At the r²SCAN level, the molybdenum silicide MoSi (Pnma, orthorhombic) shows a CIELAB lightness L* of 76, a CIE a* of 3, a CIELAB b* of 5 and a metric chroma C*ab of 6.

According to r2SCAN+U, V3O5F (Pc) has a compression modulus of 208 GPa.

According to r²SCAN, the Nb-Mo-Fe compound Nb₂MoFe (P4/mmm, tetragonal) has a N(EF) of 0.75 per eV per atom.

At the r²SCAN level, La2RhAg (R-3m) shows an ε2^inter(3 eV) of 13 and an ε2^inter(5 eV) of 5.6.